Mn2VS4 (#12) was studied in HSE06, where its net moment equals 1.3 μB/atom. Within HSE06, the (100) surface of Pd2In3 (P4/mbm) (7.3 Å film) is found to have a calculated band gap of 0.0 eV. Within TM, Ba2PoMnO6 (#225) (remark: not the ground state) is found to have a largest spin moment on one atom of 2.778 μB. A (100) slab of CaFeNiAs2 (#119) (thickness t = 6.0 Å) was studied in GGA-PBEsol (remark: not the ground state), where its work function equals 4.0 eV. FePt4Pd4 (#139) was studied in MS1, where its calculated band gap equals 0.0 eV. A neutral In-on-Ga antisite (In_Ga) (next to 1 Ga and 3 Se) in In3Ga5Te4Se4 (#6) (32-atom supercell) was studied in r2SCAN+D3(BJ), where its mean outward shift of the defect site's first shell of neighbours equals 0.144 Å and its largest shift of a host atom equals 0.155 Å. Within MACE-MPA-0 (machine-learned potential), TiVC (I-4m2) is found to have a volume of 12 Å³/atom. W substituting for Nb (W_Nb) in BiNbO4 (#15) (1 out of 4) was studied in r²SCAN, where its net spin moment of the cell equals 1 μB.